Computed values

crystal, case, functional, remark, result
F-covered Ru(10-10) (4.4 F atoms per nm² on the terrace), "etch step *RuO + *F → RuOF(g) (the Ru is an adatom, and takes F from the terrace), cell area 0.92 nm²", rev-vdW-DF2//r2SCAN+rVV10, not checked against measurements; its electronic state is in doubt; r2SCAN+rVV10's magnetism here may be an artefact, reaction energy excluding product desorption 0.08 eV; reaction energy to the most stable adsorbed product state found -0.60 eV
"Y-substituted beta-Ga2O3 (C2/m, Ga-site fraction 1.67%, dopant concentration 6.3×10²⁰ cm⁻³)", "uncharged dopants in a regular array, each next to 6 oxygen atoms, r2SCAN lattice as before doping, SOC ignored", LAK on r2SCAN geometries, not checked against measurements, "host-core-aligned shift of the valence band maximum (VBM) with doping -0.007 eV; spectral weight PKm(k) of the valence band edge state 98 %; Y share of the VB edge 0.2 %; ΔE_CBM (doped minus undoped, host cores aligned) 0.063 eV; CBM spectral weight 97 %; projection of the CBM state onto Y 0.4 %"